DFT results

perovskite SrHfO3 with 1 Mg for Hf and 2 La for Sr in 8 formula units, lowest arrangement found, stress-free, space group P1, pseudocubic axes a ≤ b ≤ c by PBEsol on r2SCAN+rVV10 geometries (remark: not checked against measurements) → mean Born dynamical charge of hafnium in the a direction 5.49 e, ⟨Z*_bb⟩ of Hf 5.53 e, mean Z*_cc(Hf) 5.49 e, mean Born dynamical charge of magnesium in the a direction 2.36 e, ⟨Z*_bb⟩ of Mg 2.26 e, mean Z*_cc(Mg) 2.34 e
periodic stack of TiO2 and HfO2 (001) layers sharing one rutile lattice, 1 and 1 cation planes in turn, stress-free, space group Cmm2, the ideal rutile cell's axes a ≤ b by PBEsol on r2SCAN+rVV10 geometries (remark: not checked against measurements) → mean Born dynamical charge of hafnium in the a direction 6.05 e, ⟨Z*_bb⟩ of Hf 6.05 e, mean Z*_cc(Hf) 6.20 e, mean Born dynamical charge of titanium in the a direction 5.34 e, ⟨Z*_bb⟩ of Ti 5.34 e, mean Z*_cc(Ti) 6.05 e